First-principles data

## copper dialuminide (CuAl₂) (I4/mcm), osmium diffusion by exchange with a vacancy, substitutional on the Al site, paired with V_Al
r²SCAN results
Bader charge of Os in the lowest-energy configuration: -2.60 e
Os magnetic moment in the lowest-energy configuration: 0 μ_B
defect-induced volume change upon relaxation, lowest-energy state: -9.0 Å³
closest Os-Al contact in the lowest-energy structure: 2.47 angstrom
closest Os-Cu contact in the lowest-energy structure: 2.71 angstrom

## Ta4N3 (I4/mmm), Os on N's site, vacancy-ordered rock-salt structure, the lowest of the inequivalent sites
r²SCAN results
Bader charge on Os: -1.83 e
local magnetic moment on Os: 0 μ_B
relaxation volume: 17.4 Å³
d_min(Os-Ta): 2.39 angstrom